Within SCAN+rVV10, Bi<sub>S</sub> (site 1 of 5) in TiSn<sub>3</sub>S<sub>5</sub>Se<sub>3</sub> (Pm) (10% Bi doping) is found to have a computed gap between the highest occupied and lowest unoccupied levels of 0.000 eV.
Within DFT (PBEsol), dittmarite-type KH<sub>2</sub>CoPO<sub>5</sub> is found to have a computed gap between the highest occupied and lowest unoccupied levels of 0.085 eV.